Simulation summary

Task: estimate the PBE+D3(BJ) result for Bi$_{2}$Te$_{2}$S (R-3m).
Answer: lattice constant a 4.242 Å, lattice constant c 29.32 Å, density 7.689 g/cm³, mean distance to the nearest neighbour 3.007 Å, shortest distance from Bi to its first shell of neighbours 2.989 Å and longest distance from Bi to its first shell of neighbours 3.035 Å
In the lab, Bi2Te2S (R-3m) shows a = 4.238, c = 29.589 Å (tetradymite) and a density of 7.3 g/cm³ (tetradymite, natural mineral).